Al2Si2SO5 (space group No. 8) / AM05 (remark: doubtful: it includes the strain energy of another functional's geometry) / ΔH_mix relative to AlSiO3 (P-31m) and AlSiS3 (P-31m) 64.80 meV per atom
Al2Si2S3O3 (space group P1) / vdW-DF3-opt1 (remark: doubtful: the cell and its end members may not have kept one structure) / ΔH_mix relative to AlSiO3 (P-31m) and AlSiS3 (P-31m) 99.08 meV per atom